Calculated properties

According to AM05, SnMgNa2Se4 (I-4, No. 82) has a computed direct band gap of 1.782 eV.
According to AM05, Co5MnP (P4/mmm, No. 123) has a DOS within ~0.2 eV of E_F of 1.116 states/eV per atom, a spin polarisation in the vicinity of the Fermi level of 25.44 % and a maximum spin magnetic moment on a single atom of 1.326 Bohr magnetons.
According to DD-RSH-CAM, LiAgAl2Se4 (I-42m) has a computed direct band gap of 3.155 eV.
At the hybrid DFT (HSE06) level, NiWB2 (Pm) shows a V/N of 9.2 Å³ per atom.
At the DFT (PBEsol) level, Sc4N2O3 (C2/m) shows a conduction-band effective mass of 1.16 m₀.
At the DFT-LDA level, In5NP4 (R3m, No. 160) (remark: doubtful: it includes the strain energy of another functional's geometry) shows a formation enthalpy of -0.10 eV per atom.
According to PET-MAD-S 1.6 (machine-learned potential), Ag2ScPd2 (C2/m) has a formation enthalpy of -0.50 eV per atom.
According to PET-OMat-S (machine-learned potential), AgPdSn (Amm2) has a formation enthalpy of -0.22 eV per atom.